Computed values

gaseous ZnH(NHtBu), name: (tert-butylamido)hydridozinc by G0W0@ωB97X-D3(BJ)//ωB97X-D3(BJ) (remark: not checked against measurements) -> binding energy of occupied level 14 (counted from the highest, with levels of like energy grouped) 17.3 eV, binding energy of occupied level 15 (counted from the highest, with levels of like energy grouped) 18.3 eV, binding energy of occupied level 16 (counted from the highest, with levels of like energy grouped) 22.3 eV, binding energy of occupied level 17 (counted from the highest, with levels of like energy grouped) 23.7 eV, binding energy of occupied level 18 (counted from the highest, with levels of like energy grouped) 26.9 eV
Si–O bond scission in Si(CH3)2(OH)–OSi(OH)3 (low-k SiCOH cluster model) by HF together with H3O⁺ in water, 3 further explicit waters, etchant at 1 mol/L, its parts already together, direct path with no adduct by r2SCAN-D4/SMD//B3LYP-D4 (remark: this method missed its lab check; the change with temperature is unreliable) -> log10 of the Eyring rate per bond in s⁻¹ (80 °C, 1 mol/L of preassociated etchant) 0.8